Computed values

[RPBE on rescaled r²SCAN geometries] additional F atom in a-Hf41Si11N48, single cell, most stable site, neighbours Hf 2.07, Hf 2.18, N 2.77 Å, no ZPE (remark: not checked against measurements; a most stable site has a host atom moved to another place, and a lower one may have been missed; a learned potential made the glass): solution energy E_sol at the lowest-energy site (per atom, referenced to F2 gas) = -4.49 eV